Computed values

| Crystal | Space group | Case | Functional | Remark | Result |
|---|---|---|---|---|---|
| thorium titanium hydride ThTi2H6 | R-3m, #166 | - | r2SCAN meta-GGA | - | magnetization M 0.0 μB per atom |
| BaTm2O4 | Cmcm | - | DFT (PBE) | - | E_form -3.3 eV atom⁻¹ |
| Mg2AlSi2N5 | Cc, #9 | spin polarization neglected | r2SCAN meta-GGA | - | computed band gap 4.5 eV |
| cesium sodium bismuth iodide Cs2NaBiI6 | I4/m, #87 | - | r²SCAN+rVV10 | - | E_form -1.2 eV atom⁻¹ |
| sodium silver bismuth sulfide NaAgBi2S4 | Imma, #74 | - | r2SCAN meta-GGA | - | cell volume per atom 23 Å3/atom |
| lithium yttrium scandium selenide Li2YScSe4 | R-3m, #166 | - | HSE06 hybrid DFT | - | computed direct gap Eg^dir 3.09 eV; density ρ 4.43 g/cm³; decomposition energy ΔEd (compound minus competing phases) 11 meV per atom |
| LiIrF4 | I-42m | - | r²SCAN+U | - | E_form -2.1 eV atom⁻¹ |
| magnesium manganese iron arsenide MgMnFeAs2 | P-4m2, #115 | - | r2SCAN meta-GGA | the magnetic order is undecided | magnetization M 0.2 μB per atom |